DFT results

ωB97M-V/SMD//B3LYP-D4 predicts that the third transition state in the aqueous cleavage of the W-O bond of WO2(OH)-OWO2OH (a cluster model of WO3) by Cl⁻ (3 further explicit waters, etchant at 1 mol/L, a path on which the metal first binds the new group; at this point: W-O breaks) has an IAO charge on the central W atom of 1.98 e and an IAO charge on the leaving O of -0.82 e.